Calculated properties

Calculations on Si-substituted ZnO (P63mc, Zn-site dopant fraction 2.08%, dopant density 8.8×10²⁰ cm⁻³) (periodic array of neutral dopants, at the undoped r2SCAN lattice, no spin-orbit coupling) with LAK on r²SCAN geometries (remark: not checked against measurements) yield an EF − EC of 1.423 eV. Calculations on tellurium-doped silicon (Fd-3m) with a substitutional dopant concentration of 7.7×10²⁰ cm⁻³ (1.56 at.%) (periodic array of neutral dopants, at the undoped r2SCAN lattice, no spin-orbit coupling) with HSE06 on r²SCAN geometries (remark: not checked against measurements) yield a Fermi energy above the conduction band edge for jellium doping of the pure host to the same electron density of 0.363 eV. Calculations on ZnO (P63mc) at a doping level of 2.6×10²¹ cm⁻³ (6.25% substitution of Zn by Ti) (periodic array of neutral dopants, at the undoped r2SCAN lattice, no spin-orbit coupling) with DFT (r2SCAN) (remark: not checked against measurements) yield a rigid-band Fermi level above the CBM of the pristine host at the same electron density of 1.769 eV and a N(EF) of the undoped host with rigid bands filled to the same electron concentration of 3.3e+21 per eV per cm³. With HSE06 on r²SCAN geometries, we obtain for β-Ga2O3 (C2/m) with 8.33% Ta occupancy of the Ga sublattice (N_Ta = 3.2×10²¹ cm⁻³) (periodic array of neutral dopants, site beside 6 O, at the undoped r2SCAN lattice, no spin-orbit coupling) (remark: not checked against measurements; dopant states pin the Fermi level, so the carrier count is an estimate) a rigid-band Fermi level above the CBM of the pristine host at the same electron density of 1.553 eV and a N(EF) of the undoped host with rigid bands filled to the same electron concentration of 2.6e+21 per eV per cm³. With LAK on r²SCAN geometries, we obtain for β-Ga2O3 (C2/m) with Ge on 1.67% of the Ga sites (6.3×10²⁰ cm⁻³) (periodic array of neutral dopants, site beside 4 O, at the undoped r2SCAN lattice, site symmetry m, no spin-orbit coupling) (remark: not checked against measurements; another form is close in energy, and other methods may prefer it) a rigid-band Fermi level above the CBM of the pristine host at the same electron density of 0.820 eV and a N(EF) of the undoped host with rigid bands filled to the same electron concentration of 1.4e+21 per eV per cm³. With DFT (r2SCAN), we obtain for SnO2:Mo (P42/mnm, 3.12% of Sn sites, [Mo] = 8.6×10²⁰ cm⁻³) (periodic array of neutral dopants, at the undoped r2SCAN lattice, no spin-orbit coupling) (remark: not checked against measurements; dopant states pin the Fermi level, so the carrier count is an estimate) a rigid-band Fermi level above the CBM of the pristine host at the same electron density of 0.299 eV and a N(EF) of the undoped host with rigid bands filled to the same electron concentration of 4.7e+20 per eV per cm³. With DFT (r2SCAN), we obtain for ZnO (P63mc) at a doping level of 1.2×10²¹ cm⁻³ (2.78% substitution of Zn by Sb) (periodic array of neutral dopants, at the undoped r2SCAN lattice, site symmetry 3m, no spin-orbit coupling) (remark: not checked against measurements; another form is close in energy, and other methods may prefer it) an EF − EC of 0.799 eV. With DFT (r2SCAN), we obtain for N-doped 4H-SiC (P6₃mc, 3.0×10²¹ cm⁻³, 6.25% of C sites substituted) (periodic array of neutral dopants, site beside 4 Si (quasi-cubic), at the undoped r2SCAN lattice, site symmetry 3m, no spin-orbit coupling) (remark: not checked against measurements; another form is close in energy, and other methods may prefer it) a rigid-band Fermi level above the CBM of the pristine host at the same electron density of 0.545 eV and a N(EF) of the undoped host with rigid bands filled to the same electron concentration of 1.1e+22 per eV per cm³. Calculations on β-Ga2O3 (C2/m) with 8.33% Zr occupancy of the Ga sublattice (N_Zr = 3.2×10²¹ cm⁻³) (periodic array of neutral dopants, site beside 6 O, at the undoped r2SCAN lattice, no spin-orbit coupling) with LAK on r²SCAN geometries (remark: not checked against measurements) yield a Fermi energy above the conduction band edge for jellium doping of the pure host to the same electron density of 1.889 eV. With TASK on r²SCAN geometries, we obtain for the R3m phase of InGaZnO4 with fluorine impurities occupying 1.56% of the oxygen lattice sites (7.7×10²⁰ per cm³) (crystal with Ga and Zn in separate layers, periodic array of neutral dopants, site beside 1 Ga and 3 Zn, at the undoped r2SCAN lattice, site symmetry 3m, no spin-orbit coupling) (remark: not checked against measurements; another form is close in energy, and other methods may prefer it) an EF − EC of 0.916 eV. With HSE06 on r²SCAN geometries, we obtain for rhombohedral InGaZnO4 (R3m) with Lu substituting for 25% of the Zn (3.1×10²¹ dopants per cm³) (crystal with Ga and Zn in separate layers, periodic array of neutral dopants, at the undoped r2SCAN lattice, no spin-orbit coupling) (remark: not checked against measurements) a Fermi energy above the conduction band edge for jellium doping of the pure host to the same electron density of 2.116 eV. Calculations on 3C-SiC (space group F-43m) with 0.926% of the Si atoms replaced by Bi (4.5×10²⁰ cm⁻³) (periodic array of neutral dopants, at the undoped r2SCAN lattice, no spin-orbit coupling) with LAK on r²SCAN geometries (remark: not checked against measurements) yield a Fermi energy above the conduction band edge for jellium doping of the pure host to the same electron density of 0.296 eV. With r²SCAN on r²SCAN+rVV10 geometries, we obtain for 2H-MoSe2 (space group P63/mmc) with Re replacing 3.12% of the Mo atoms (5.0×10²⁰ cm⁻³) (bulk layered crystal, periodic array of neutral dopants, at the undoped r2SCAN+rVV10 lattice, no spin-orbit coupling) (remark: not checked against measurements) a rigid-band Fermi level above the CBM of the pristine host at the same electron density of 0.110 eV and a N(EF) of the undoped host with rigid bands filled to the same electron concentration of 7.2e+21 per eV per cm³. Calculations on heavily doped SiGe (F-43m) with 1.56% substitution of Si by Bi ([Bi] = 3.7×10²⁰ cm⁻³) (ordered alloy, periodic array of neutral dopants, at the undoped r2SCAN lattice, no spin-orbit coupling) with DFT (r2SCAN) (remark: not checked against measurements) yield an EF − EC of 0.133 eV. Calculations on In2O3 (Ia-3) with W on 6.25% of the In sites (1.9×10²¹ cm⁻³) (periodic array of neutral dopants, site beside 6 O, at the undoped r2SCAN lattice, site symmetry 2, no spin-orbit coupling) with TASK on r²SCAN geometries (remark: not checked against measurements; another form is close in energy, and other methods may prefer it) yield an EF − EC of 1.493 eV. Calculations on ZnO (P63mc) at a doping level of 2.6×10²¹ cm⁻³ (6.25% substitution of Zn by Ga) (periodic array of neutral dopants, at the undoped r2SCAN lattice, no spin-orbit coupling) with DFT (r2SCAN) (remark: not checked against measurements) yield an EF − EC of 1.773 eV.